Calculated properties

compound  symmetry  method  plasma frequency [eV]  rms Fermi velocity [×10⁵ m/s]  resistivity times mean free path [×10⁻¹⁶ Ω m²]  lowest plasma frequency [eV]  highest plasma frequency [eV]  resistivity times mean free path along best axis [×10⁻¹⁶ Ω m²]
Y$_{2}$CoZn$_{2}$  C2/m, #12  r2SCAN  2.51  2.79  23.9  1.67  3.22  16.1
Zr$_{2}$Ti$_{3}$Si$_{4}$  P2$_{1}$/c, #14  r2SCAN  2.82  2.98  19.3  2.43  3.22  14.8